First-principles data

crystal  symmetry  case  functional  E_vac − EF [eV]
WGeSi(100)  #107  9.8 Å film  r2SCAN+SOC  4.9
YCo2B2  I4/mmm  (101) surface, 13.3 Å film  DFT (PBE)  4.8